{"formula": "Pt4S4Se6Sn", "sg": "P3m1, #156", "xc": "r2SCAN+D3(BJ)", "ρ_calc [g cm⁻³]": 7.920, "mean NN distance [Å]": 2.495, "cell length a [Å]": 3.674, "unit-cell edge length c [Å]": 26.93, "average distance from the Sn site to its 6 nearest neighbors [Å]": 2.623}
{"formula": "Ga2NiPtZr8", "sg": "P422, #89", "xc": "MACE-MPA-0 (machine-learned potential)", "average volume per atom [A^3/atom]": 20.1}
{"formula": "Ge5SeSnTe5", "sg": "Cm, #8", "xc": "DFT (LDA)", "calculated lowest direct bandgap [eV]": 0.548}
{"formula": "CoFeIn", "sg": "P3m1, #156", "xc": "DFT-PBEsol", "average volume per atom [A^3/atom]": 13.5}
{"formula": "C18H14O2S2", "sg": "P-1", "case": "at 1 GPa", "xc": "rVV10", "harmonic mean of the directional hole effective masses [m0]": 1.429}
{"formula": "Cu4In3Sb2Sn3", "sg": "R3m, #160", "xc": "DFT-HSE06", "calculated bandgap [eV]": 0.00}
{"formula": "Co2FeInN", "sg": "P4/mmm, #123", "xc": "DFT-r2SCAN", "remark": "doubtful", "C44 [GPa]": 75.81, "isotropic Poisson ratio (VRH)": 0.299, "longitudinal sound velocity v_l (polycrystalline) [km s⁻¹]": 6.093, "polycrystalline shear wave velocity [km s⁻¹]": 3.263, "Debye temperature derived from elastic moduli [K]": 481.8}
{"formula": "BaCsP", "sg": "P4/nmm, #129", "xc": "mBEEF", "effective mass of electrons [m0]": 0.39}
{"formula": "AuBa", "sg": "Pm-3m, #221", "xc": "DFT-HSE06", "remark": "doubtful: it includes the strain energy of another functional's geometry", "formation energy per atom [eV per atom]": -0.67}
{"formula": "K2AuAgTe2", "sg": "C2/m", "xc": "PBE0-1/3", "energy at which optical absorption first reaches 10 per micrometre [eV]": 3.504, "R at 589 nm [%]": 15.89, "index of refraction at 589 nm": 2.326, "extinction coefficient κ (λ = 589 nm)": 0.000, "index of refraction at 193 nm": 1.882, "extinction coefficient κ (λ = 193 nm)": 1.524}
{"formula": "BeCu3Te4", "sg": "P-43m, #215", "xc": "DFT-HSE06", "calculated bandgap [eV]": 0.00}
{"formula": "GaIn5P3Sb3", "sg": "Pmm2, #25", "xc": "SevenNet-l3i5 (machine-learned potential)", "formation energy per atom [eV per atom]": -0.17}
{"formula": "C3In3Sc", "sg": "P6_3/mmc, #194", "xc": "DFT-HSE06", "calculated bandgap [eV]": 1.11}
{"formula": "C2H12Tl2N2", "sg": "P2_1/c, #14", "xc": "HSE06+BSE", "binding energy of the lowest Q = 0 exciton [eV]": 0.802, "first bright exciton energy E_X [eV]": 3.883, "refractive index at λ = 589 nm from the Bethe–Salpeter equation": 1.985}
{"formula": "WMoRu5Ir", "sg": "Amm2", "xc": "MACE-MPA-0 (machine-learned potential)", "average volume per atom [A^3/atom]": 14.5}
{"formula": "In5Sc3", "sg": "Cmmm, #65", "xc": "DFT-PBEsol", "B_0 [GPa]": 71}
{"formula": "MoRh8Ta", "sg": "Cmmm, #65", "case": "(001) in-plane biaxial strain of -1%", "xc": "DFT-HSE06", "average DOS within approximately ±0.2 eV of the Fermi level [states/eV per atom]": 0.670, "ΔE vs. the undeformed cell [meV per atom]": 3.680, "average in-plane stress (tensile positive) [GPa]": -4.202}
{"formula": "VC (vanadium carbide)", "sg": "P6_3/mmc, #194", "case": "starting from the NiAs-type structure", "xc": "DFT-HSE06", "remark": "doubtful: it includes the strain energy of another functional's geometry", "formation energy per atom [eV per atom]": -0.32, "expt.": "VC (NaCl type, Fm-3m): formation enthalpy -102 kJ/mol (298 K)"}
{"formula": "C4H12Br6O4Ta2", "sg": "P-1, #2", "xc": "r2SCAN+D3(BJ)", "formation energy per atom [eV per atom]": -0.88}
{"formula": "C15 ZrFe2", "sg": "Fd-3m", "case": "on the lattice of NpFe2", "xc": "HISS", "magnetic moment per atom [μB/atom]": 1.23, "expt.": "unstrained ZrFe2 (C15, Fd-3m): saturation moment per atom 1.07 μB (4.2 K)"}
{"formula": "Al5As5InSb", "sg": "Cm, #8", "xc": "DFT-PBEsol", "average volume per atom [A^3/atom]": 24.7}
{"formula": "Ta2Ir5RuGe4", "sg": "I4/mmm", "case": "+1.6% biaxial strain in the (001) plane", "xc": "DFT-r2SCAN", "average DOS within approximately ±0.4 eV of the Fermi level [states/eV per atom]": 0.516, "average in-plane stress (tensile positive) [GPa]": 6.485}
{"formula": "CoFePt5", "sg": "R3m, #160", "case": "+1.5% axial strain along [0001] at fixed cross-section", "xc": "DFT-PBEsol", "average DOS within approximately ±0.2 eV of the Fermi level [states/eV per atom]": 1.001, "DOS spin polarization near E_F [%]": -23.73, "largest single-site spin moment (m_max) [μB]": 2.944, "ΔE vs. the undeformed cell [meV per atom]": 3.587, "uniaxial stress (tension positive) [GPa]": 5.590}
{"formula": "CI2OS", "sg": "P2_1/c, #14", "xc": "rVV10", "calculated bandgap [eV]": 1.57}